DFT results

AcHgO₆I (No. 149) (ε_biax = -3% in the (0001) plane) was studied in MACE-MPA-0 (machine-learned potential), where its cell volume per atom equals 16 Å^3/atom.